First-principles data

Task: estimate the PBEsol on HSE06 geometries result for Si on Ga's site next to a vacancy of Ga in zinc-blende GaP [F-43m] (charge 0, spin 1, about Cs symmetry) (remark: such values missed their lab check; not corrected for spin contamination).
Answer: axial ZFS D_SS from the spin-spin interaction alone -630 MHz and unsigned ZFS E value (electron spin dipolar term only) 153 MHz

Task: estimate the PBEsol on HSE06 geometries result for the vacancy–H complex (V_B–H_i) in BN [F-43m, cubic] (charge state 0, S = 1, approximately C_3v symmetry) (remark: such values missed their lab check; not corrected for spin contamination).
Answer: axial ZFS D_SS from the spin-spin interaction alone 3047 MHz and unsigned ZFS E value (electron spin dipolar term only) 0.00 MHz

Q: What does r2SCAN on HSE06 geometries give for the Mg–Ti complex (Mg_Si–Ti_Si) in 4H-CSi (4H phase, net charge 0, total spin 1, both on silicon k sites, approximate point group C1) (remark: such values missed their lab check; the ground state is unsure; not corrected for spin contamination)?
A: The axial ZFS D_SS from the spin-spin interaction alone is 1371 MHz and the unsigned ZFS E value (electron spin dipolar term only) is 351 MHz.